DFT results

Q: What does r²SCAN give for monoclinic Zn2Ca3Ge2 (C2/m)?
A: The permittivity at 633 nm (ε1) is 6.5 and the permittivity at 633 nm (ε2) is 20.

Task: estimate the r²SCAN result for tetragonal terbium disulfide (TbS2) (P4/nmm).
Answer: permittivity at 633 nm (ε1) -0.24 and permittivity at 633 nm (ε2) 1.3

Task: estimate the r²SCAN result for cubic GaCuPdMg (F-43m).
Answer: permittivity at 633 nm (ε1) -8.9 and permittivity at 633 nm (ε2) 1.4

Task: estimate the r²SCAN result for triclinic AgCu3 (P-1).
Answer: permittivity at 633 nm (ε1) -11 and permittivity at 633 nm (ε2) 6.3

Task: estimate the r²SCAN result for orthorhombic IrZrSc2 (Cmcm).
Answer: permittivity at 633 nm (ε1) -0.48 and permittivity at 633 nm (ε2) 20

Q: What does r²SCAN give for V7Au (I4/mmm)?
A: The permittivity at 633 nm (ε1) is -5.5 and the permittivity at 633 nm (ε2) is 25.

Q: What does r²SCAN give for tetragonal ordered TiIrCuGa0.5Al0.5 (P-4m2)?
A: The permittivity at 633 nm (ε1) is 5.3 and the permittivity at 633 nm (ε2) is 24.

Task: estimate the r²SCAN result for orthorhombic Zn2Ag9La3 (Immm).
Answer: permittivity at 633 nm (ε1) -11 and permittivity at 633 nm (ε2) 15

Q: What does r²SCAN give for tetragonal PdCrZr2 (P4/mmm)?
A: The permittivity at 633 nm (ε1) is -0.34 and the permittivity at 633 nm (ε2) is 22.

Q: What does r²SCAN give for tetragonal Sn4Pd15Zr (P4/mmm)?
A: The permittivity at 633 nm (ε1) is -6.3 and the permittivity at 633 nm (ε2) is 35.

Task: estimate the r²SCAN result for tetragonal Ga5CoLu (P4/mmm).
Answer: permittivity at 633 nm (ε1) 7.3 and permittivity at 633 nm (ε2) 22

Task: estimate the r²SCAN result for hexagonal GaMoTaC (P-6m2).
Answer: permittivity at 633 nm (ε1) 4.1 and permittivity at 633 nm (ε2) 15

Task: estimate the r²SCAN result for rhombohedral ZnAg2Ba (R3m).
Answer: permittivity at 633 nm (ε1) -9.5 and permittivity at 633 nm (ε2) 9.4

Q: What does r²SCAN give for rhombohedral InZn2RhSc4 (R-3m)?
A: The permittivity at 633 nm (ε1) is 1.4 and the permittivity at 633 nm (ε2) is 14.

Q: What does r2SCAN+rVV10 give for monoclinic Y4PI5 (C2/m)?
A: The permittivity at 633 nm (ε1) is 3.4 and the permittivity at 633 nm (ε2) is 8.5.

Task: estimate the r²SCAN result for orthorhombic V2ZrP (Cmcm).
Answer: permittivity at 633 nm (ε1) 4.5 and permittivity at 633 nm (ε2) 22